DFT results

At the DFT (r2SCAN) level, an arsenic-for-sulfur substitution (As_S) (site 1 of 3) in a sheet of TaSn₂S₃Se₃ (1 out of 9) shows a substitution energy of 1.63 eV.
According to DFT-LDA, Cd₂TiSnO₆ (cadmium titanium tin oxide) (space group R3) has a volume of 11.9 Å³ per atom.
At the RPBE level, intermetallic VZn₃ (space group Pm3̄m) shows a density of states within about 0.4 eV of the Fermi level of 0.493 states/eV per atom.
According to LAK, Cs₃KP₂O₆F₂ (space group Pmn2₁) (remark: doubtful: it includes the strain energy of another functional's geometry) has an energy of mixing from K2PO3F and Cs2PO3F in the Pnma structure of 6.458 meV/atom.
According to hybrid DFT (HSE06), Sr₂MgReO₆ (strontium magnesium rhenium oxide) (space group Fm3̄m) has a largest spin moment on one atom of 0.494 μB.
At the DFT (PBE) level, a lanthanum-for-magnesium substitution (La_Mg) (site 1 of 2) in MgZn₂O₃ (magnesium zinc oxide) (space group Cm) (1 out of 6) (remark: doubtful: it includes the strain energy of another functional's geometry) shows a substitution energy of -0.12 eV.
According to PBE0@PBE, AlBN2 (space group P3m1) has a calculated band gap of 6.17 eV.
According to DFT-LDA, a (100)-oriented film of MnO₂ (manganese oxide) (approx. thickness 9 Å, S instead of the outermost O) has a calculated band gap of 0.00 eV.